| Formula | Method | Remark | Reaction energy (each species adsorbed separately) [eV] |
|---|---|---|---|
| dissociation of adsorbed CH3C(CH2)CH3 into adsorbed CH3C(CH2)CH2 and H on Ru(10-11) | optB88-vdW//rev-vdW-DF2 | not checked against measurements | -0.46 |